Simulation summary

BaCoMnOSe2 (P21/m) | r2SCAN | maximum on-site magnetic moment 3.66 μ_B | Js 0.00 T | magnetic energy difference ΔE = E_other − EFM (lowest-energy other order) -170 meV per magnetic atom
CeRhPd2 (P4/mmm) | r2SCAN | shear modulus 54 GPa | Young's modulus 145 GPa
TlAuS2 (C2/c) | r2SCAN | magnetization M 0.0 μB per atom
Li2TcBr6 (P-31m) | r²SCAN+rVV10 | maximum on-site magnetic moment 2.10 μ_B | Js 0.00 T | magnetic energy difference ΔE = E_other − EFM (lowest-energy other order) -25 meV per magnetic atom
Li2MnF6 (lithium hexafluoromanganate(IV)) (P-3m1) | r2SCAN | ρ 3.36 g cm⁻³ | ΔE vs. competing phases 32 meV/atom | cohesion energy 4.23 eV per atom
AgCuVF8 (P-1) | r²SCAN+U | ρ 4.17 g cm⁻³ | ΔE vs. competing phases 56 meV/atom
Na3LuF6 (R-3) | r2SCAN | magnetization M 0.0 μB per atom
ZnFe2ReO6 (R3) | r2SCAN | computed bandgap energy 0.8 eV